Computed values

We ran PBE0-D3(BJ)//ωB97X-D3(BJ) on the electron-attachment-induced fragmentation of vapor-phase ZrBr3 into ZrBr2⁻ and neutral Br (remark: not checked against measurements; a ground state's spin is unsure) and found that its thermochemical threshold E_th(0 K) is 3.20 eV.
We ran r2SCAN-D4//ωB97X-D3(BJ) on the gas-phase dissociative ionization e⁻ + SnEt3 → SnEt2⁺ + C2H5 + 2 e⁻ (remark: not checked against measurements) and found that its thermochemical threshold E_th(0 K) is 8.67 eV.